First-principles data

- HfCp(NMe2)3 adsorbed on α-quartz SiO2(0001) with 9.7 geminal silanols per nm², adsorbed without dissociation, 0.70/nm²: r2SCAN+rVV10 (remark: at best metastable, as a reacted form is lower in r2SCAN+rVV10) deformation energy of the surface 0.26 eV, deformation energy of the adsorbate 0.14 eV, interaction energy of the deformed adsorbate and surface -1.24 eV, nonlocal dispersion term of the adsorption energy -0.60 eV